DFT results

1. Ruddlesden-Popper phase Sr5Ti4O13, (001) film at +0.5% biaxial strain, space group Ccc2, the ideal Ruddlesden-Popper cell's axes a ≤ b, single domain at 0 K and fixed strain: r2SCAN+rVV10 with PBEsol's Born charges and ε∞ (remark: this method missed its lab check; functionals disagree on whether it's polar; the cell is polar, so this may be a frozen ferroelectric's response; its symmetry isn't settled) permittivity between fields of ±1 MV/cm (normal to the film) 45.0, polarization induced by 1 MV/cm (normal to the film) 3.89 μC/cm², energy density stored at 1 MV/cm (normal to the film) 1.95 J/cm³